First-principles data

Boltzmann equation in PET-MAD, on a structure that the potential relaxed and DFT didn't gives RbAgF6 [R-3, #148] (temperature: 300) a κC/(κP + κC) at room temperature (phonon BTE, ML potential) of 25 %, a fractional four-phonon scattering rate Γ4/Γ_tot of heat-carrying phonons at room temperature from the Boltzmann transport equation (BTE) using an ML interatomic potential of 31 % and a thermal-conductivity-weighted median phonon mean free path at room temperature from the BTE with a machine-learning interatomic potential of 3.7 nm.